interface between RuZr and a-SiO2 by DFT-r2SCAN (remark: a learned potential made the glass; the effective work function missed its lab check) => W_sep (unrelaxed) 2.064 J m⁻²
AuAgBaSe2 (#67) by HSE06+SOC => Seebeck coefficient S of the undoped material at 600 K -35 μV/K